Computed values

With diffusion Monte Carlo on cohesion (with LDA's fixed nodes, against r2SCAN), we obtain for Ba3MgSb2O9 (P63/mmc) a DMC correction to E_coh of -0.03 eV per atom. Calculations on Co7Ga6Ge2 (R-3m) with r2SCAN meta-GGA yield a formation energy per atom of -0.13 eV per atom. Calculations on K2LiP (P63/mmc) with HSE06 hybrid DFT yield a calculated E_g of 1.35 eV. Calculations on K3Mn2Pd2F12 (P1) with r2SCAN+U (remark: the magnetic order is undecided) yield a magnetic moment per atom of 0.47 μB per atom. Calculations on Rb2WO4 (C2/m) with HSEsol yield a magnetic moment per atom of 0.00 μB per atom. Calculations on ThCI (C2/m) with r2SCAN meta-GGA yield a formation energy per atom of -1.03 eV per atom. Calculations on PdTiF8 (C2) with r2SCAN meta-GGA yield a crystal density of 4.05 g/cc, an energy above the convex hull of competing phases of 11 meV per atom and a cohesive energy (E_coh) of 4.06 eV per atom. With r2SCANh, we obtain for LiMgP (P42/mmc) a formation energy per atom of -0.88 eV per atom.